DFT results

Formula; Symmetry; System; Functional; Result
Pb3Zn4S3Te4; R3m; -; DFT-PBEsol; density of states within about 0.4 eV of the Fermi energy 0.171 states/eV per atom
HgPb2SeTe2; I4/mmm, no. 139; -; DFT-HSE06; density of states within about 0.2 eV of the Fermi energy 0.096 states/eV per atom
Li2SnTe3 (lithium tin telluride); Cm, no. 8; Cm ordering; DFT-r2SCAN; formation energy -0.62 eV/atom
NpSbTe; P4/nmm; -; PET-OMat-S (machine-learned potential); "elastic stiffness c44 32.08 GPa; polycrystalline Poisson's ratio ν (Hill average) 0.249; v_L (polycrystal) 3.293 km/s; transverse wave speed c_T in a polycrystalline solid 1.903 km/s; elastic-constant Debye temperature T_D 206.2 K"
murdochite-type MnMg6O8; -; uniaxially strained by +0.5% along [001]; DFT-PBEsol; V/N 9.8 Å^3/atom
Pb3YTe4 (lead yttrium telluride); Cmmm, no. 65; -; DFT-r2SCAN; density of states within about 0.2 eV of the Fermi energy 0.444 states/eV per atom
ZrTi4Te10 (zirconium titanium telluride); P-3m1, no. 164; -; DFT-r2SCAN; theoretical bandgap 0.00 eV
Ti3MoCo2Si3 (titanium molybdenum cobalt silicide); Amm2, no. 38; -2% (001) biaxial strain; DFT-r2SCAN; "lattice parameter along the a axis 3.378 Å; lattice parameter b 10.55 Å; cell length c 6.636 Å; D_calc 6.204 g/cm3; nearest-neighbor distance averaged over all atoms 2.388 Å; d_min(Co–first shell) 2.246 Å"